Simulation summary

1. O-covered Pd(111) under a strain of -2.7%: r2SCAN (four layers) oxygen adsorption energy (θ = 1/4 ML) -1.36 eV, work function shift at 1/4 ML coverage 0.52 eV